Simulation summary

Calculations on Ba2Li3NiSi2 in P3m1 with r2SCAN yield a bulk modulus of 39 GPa.
With PBEsol, we obtain for Ce2FeNNi in P4/mmm a bulk modulus of 129 GPa.
With PET-OMat-S (machine-learned potential), we obtain for AsRuTi in P-62m a bulk modulus of 187 GPa.
Calculations on Br4InNa2Tl in P-1 with PET-MAD-S 1.6 (machine-learned potential) yield a bulk modulus of 20 GPa.
Calculations on CoCu2GeTe4 in I-42m with PET-OMat-S (machine-learned potential) (remark: not the ground state) yield a bulk modulus of 37 GPa.
Calculations on BeMgO2 in I-42d with MACE-MPA-0 (machine-learned potential) yield a bulk modulus of 148 GPa.
With MACE-MPA-0 (machine-learned potential), we obtain for Ag4FeHf5 in P4/mmm a bulk modulus of 113 GPa.
With MACE-MPA-0 (machine-learned potential), we obtain for Mn3Cr3Ge2 in R32 a bulk modulus of 124 GPa.
With PET-OMat-S (machine-learned potential), we obtain for NaInMoF6 in P312 (on the lattice of NaInTiF6) a bulk modulus of 26 GPa.
With MACE-MPA-0 (machine-learned potential), we obtain for CoNiRhV in Pmmm a bulk modulus of 241 GPa.
With PET-OMAD-S (machine-learned potential), we obtain for Au2Cu3 in C2/m a bulk modulus of 155 GPa.
With HSE06, we obtain for Hf6N6S2Te in P-31m a bulk modulus of 167 GPa.
With LDA, we obtain for SnSe2 (stannic selenide) in R-3m (remark: doubtful: it relaxed to a cell whose proportions differ from the given one's by over 8%) a bulk modulus of 36 GPa.
With SevenNet-l3i5 (machine-learned potential), we obtain for Ag3Cu2Y6Zn in I4mm a bulk modulus of 65 GPa.
With PBEsol, we obtain for CuNi3 in Pmmn a bulk modulus of 213 GPa.
With MACE-MPA-0 (machine-learned potential), we obtain for AsGa3In2P4 in Cm a bulk modulus of 71 GPa.
With Stillinger-Weber (force field), we obtain for Zn8S6TeSe in Pm a bulk modulus of 90 GPa.
With r2SCAN, we obtain for Fe4HgTa in F-43m a bulk modulus of 138 GPa.
With PBEsol, we obtain for Pd2SbTe3 in P-3m1 a bulk modulus of 71 GPa.
With PBEsol, we obtain for Ru2NiSn in P4/mmm a bulk modulus of 234 GPa.
Calculations on Cu3Nb4 in P6/mmm with HISS yield a bulk modulus of 177 GPa.
Calculations on BiHf2KO6 in R3 with PET-MAD-S 1.6 (machine-learned potential) yield a bulk modulus of 114 GPa.
Calculations on AgIn4 in R-3m with MACE-MPA-0 (machine-learned potential) yield a bulk modulus of 36 GPa.
Calculations on Pd2Cu3In2 in C2/m with MACE-MPA-0 (machine-learned potential) yield a bulk modulus of 111 GPa.
With MACE-MPA-0 (machine-learned potential), we obtain for ThRhAs in F-43m a bulk modulus of 137 GPa.
Calculations on Ba3HfO9Sc2 in P-3m1 with SevenNet-0 (machine-learned potential) yield a bulk modulus of 122 GPa.
With MACE-MPA-0 (machine-learned potential), we obtain for GaMn6Sn in P4/mmm (remark: not the ground state) a bulk modulus of 97 GPa.
With HSE06, we obtain for BiCaCs in P4/nmm (pressurized to 3 GPa) a bulk modulus of 29 GPa.
With PBEsol, we obtain for ScIn3AlN5 in Imm2 a bulk modulus of 149 GPa.
Calculations on Ba2ZnWO6 in Fm-3m with PET-OMAD-S+D3(BJ) (machine-learned potential) yield a bulk modulus of 144 GPa.
With SevenNet-l3i5 (machine-learned potential), we obtain for BaSrHgGe in P-43m a bulk modulus of 27 GPa.
With r2SCAN, we obtain for MoNi2W in P4/mmm (same cell size and shape as WMoRu2) a bulk modulus of 148 GPa.